Simulation summary

CoSi₂ [#225], 0.2 at% Si above stoichiometry | r2SCAN + dilute-defect thermodynamics (remark: this method missed its lab check on diffusion in compounds; a lower path may exist) | effective activation energy for diffusion via the Co antisite-vacancy pair at 300 °C (formation + migration) 6.92 eV